Computed values

transition-state theory on HSE06-D3(BJ)//r2SCAN+rVV10 gives MoO2Cl2 adsorbed on a full inhibitor layer of butanoic acid (bound by nPrCOOH + OH* → C4H7O2* + H2O; 3.4 per nm²), less one molecule per cell, on amorphous SiO$_{2}$ with 4.1 OH per 100 Å² of surface (cell footprint 1.45 nm², gas pressure set to 10 Pa) (remark: not checked against measurements; one patch of a glass that a learned potential made; the slab has a lower form; with estimated vibrations) a log10 of the fractional coverage of physisorbed or chemisorbed intact molecules in equilibrium with the gas at 400 °C, not counting reactions of -8.0.

transition-state theory on r2SCAN+rVV10 gives tricarbonyl(trimethylenemethane)ruthenium adsorbed on a full inhibitor layer of butylamine (bound by BuNH2 → C4H10N* + ½ H2; 5.6 per nm²) on pristine (100) surface of TiN (cell footprint 1.78 nm², gas pressure set to 10 Pa) (remark: not checked against measurements; its electronic state is in doubt; with estimated vibrations) a log10 of the fractional coverage of physisorbed or chemisorbed intact molecules in equilibrium with the gas at 250 °C, not counting reactions of -11.6.

transition-state theory on ωB97M-V//r2SCAN+rVV10 gives bis(acetylacetonato)dioxomolybdenum adsorbed on β-Si3N4(0001) with 6.0 OH and 6.0 NH per nm² (1.50 nm² cell, gas at 10 Pa) (remark: not checked against measurements; the slab has a lower form) a log10 of the fractional coverage of physisorbed or chemisorbed intact molecules in equilibrium with the gas at 250 °C, not counting reactions of -3.0.

transition-state theory on optB88-vdW//r2SCAN+rVV10 gives (cyclopentadienyl)tris(dimethylamido)zirconium adsorbed on a full inhibitor layer of aniline (bound by aniline → C6H6N* + ½ H2; 2.0 per nm²) on W (110), bare (cell footprint 1.48 nm², gas pressure set to 10 Pa) (remark: not checked against measurements; its electronic state is in doubt; with estimated vibrations) a log10 of the fractional coverage of physisorbed or chemisorbed intact molecules in equilibrium with the gas at 250 °C, not counting reactions of -4.1.

transition-state theory on r2SCAN+rVV10 predicts that MoO2Cl2 adsorbed on hydroxylated monoclinic ZrO2(-111), with 4.5 bridging OH per nm² (1.33 nm² cell, gas at 10 Pa) (remark: not checked against measurements; includes a rearrangement of the surface) has a log10 of the fractional coverage of physisorbed or chemisorbed intact molecules in equilibrium with the gas at 250 °C, not counting reactions of 0.0.

transition-state theory on rev-vdW-DF2//r2SCAN+rVV10 gives tetrakis(tert-butoxo)hafnium adsorbed on a full inhibitor layer of (dimethylamino)trimethylsilane (bound by SiMe3(NMe2) + H* → SiC3H9* + C2H7N; 2.5 per nm²) on amorphous HfO$_{2}$ with 6.7 OH per 100 Å² of surface (cell footprint 1.19 nm², gas pressure set to 10 Pa) (remark: not checked against measurements; crowded by its periodic images; one patch of a glass that a learned potential made; with estimated vibrations) a log10 of the fractional coverage of physisorbed or chemisorbed intact molecules in equilibrium with the gas at 250 °C, not counting reactions of -9.9.

transition-state theory on optB88-vdW//r2SCAN+rVV10 gives butanethiol adsorbed on Mo(110)-(2×1)-O (0.5 ML, threefold hollow sites) (cell footprint 1.12 nm², gas pressure set to 10 Pa) (remark: not checked against measurements) a log10 of the fractional coverage of physisorbed or chemisorbed intact molecules in equilibrium with the gas at 250 °C, not counting reactions of -0.9.

transition-state theory on r2SCAN+rVV10 gives Mo(CO)6 adsorbed on a full inhibitor layer of 1-octanethiol (bound by OctSH + OH* → C8H17S* + H2O; 4.5 per nm²), less one molecule per cell, on amorphous Al$_{2}$O$_{3}$ with 7.2 OH per 100 Å² of surface (cell footprint 1.11 nm², gas pressure set to 10 Pa) (remark: not checked against measurements; one patch of a glass that a learned potential made; the slab has a lower form; with estimated vibrations) a log10 of the fractional coverage of physisorbed or chemisorbed intact molecules in equilibrium with the gas at 250 °C, not counting reactions of -8.7.